Computed values

According to DFT-HSE06, Au on Si's site in diamond cubic Si (space group Fd-3m) (charge +1, spin 1, about Cs symmetry, nucleus: Si with 3 Si at 2.33 to 2.38 Å and 1 Au at 2.44 Å, 2.44 Å from the atom with the most spin, mean of 2 alike) (remark: the ground state is unsure; the isotropic part lacks core polarization) has a ²⁹Si principal hyperfine coupling constant (smallest in magnitude) of -17.6 MHz, a ²⁹Si principal hyperfine coupling constant (intermediate in magnitude) of -18.8 MHz and a ²⁹Si principal hyperfine coupling constant of largest magnitude of -59.7 MHz. According to DFT-HSE06, Ag on Si's site in α-quartz SiO2 (space group P3221) (charge -2, spin 1/2, about C2 symmetry, nucleus: Si with 4 O at 1.59 to 1.62 Å, 6.23 Å from the atom with the most spin, mean of 2 alike) (remark: the isotropic part lacks core polarization) has a ²⁹Si principal hyperfine coupling constant (smallest in magnitude) of -0.67 MHz, a ²⁹Si principal hyperfine coupling constant (intermediate in magnitude) of -0.73 MHz and a ²⁹Si principal hyperfine coupling constant of largest magnitude of -1.08 MHz.